| compound | symmetry | case | theory | remark | summed spin population Σρ(La) [electrons] | summed spin population Σρ(Mn) [electrons] | summed spin population Σρ(O) [electrons] |
|---|---|---|---|---|---|---|---|
| hexagonal La2O3 | P-3m1 | Mn on La's site, charge +1, spin 3/2, about Cs symmetry | r²SCAN on HSE06 geometries | this charge is never the stable one | 0.04 | 2.65 | 0.31 |